Compound & Case & Theory & Remark & Result \\
\hline
SiHMe3 adsorbed on hydroxylated β-Ga2O3(010), with 5.8 terminal OH and 5.8 bridging OH per nm² & coverage 0.73 per nm², intact & r2SCAN+rVV10 & - & E_def(surface) 0.10 eV; molecular deformation energy on adsorption 0.03 eV; ΔE_int of the deformed adsorbate and slab -0.75 eV; dispersion component of the adsorption energy from the nonlocal correlation functional -0.35 eV \\
ZrCl4/TiO2-terminated tetragonal SrTiO3(001) (clean) & coverage 0.83 per nm², intact & r2SCAN+rVV10 & the real surface's reconstruction is left out & E_def(surface) 3.62 eV; molecular deformation energy on adsorption 5.94 eV; ΔE_int of the deformed adsorbate and slab -15.02 eV; dispersion component of the adsorption energy from the nonlocal correlation functional -0.72 eV; adsorption ΔZPE 0.05 eV; highest-frequency harmonic mode of the adsorbate 476 cm⁻¹ \\
SiMe3(NHSiMe3) adsorbed on a free monolayer of WSe2 & coverage 0.66 per nm², intact & r2SCAN+rVV10 & - & E_def(surface) 0.00 eV; molecular deformation energy on adsorption 0.04 eV; ΔE_int of the deformed adsorbate and slab -0.57 eV; dispersion component of the adsorption energy from the nonlocal correlation functional -0.46 eV \\
ZrCp(NMe2)3 adsorbed on Si(100)-(2×1), with one F on each dimer atom & coverage 0.85 per nm², intact & r2SCAN+rVV10 & at best metastable, as a reacted form is lower in r2SCAN+rVV10 & E_def(surface) 2.31 eV; molecular deformation energy on adsorption 1.36 eV; ΔE_int of the deformed adsorbate and slab -5.15 eV; dispersion component of the adsorption energy from the nonlocal correlation functional -0.84 eV \\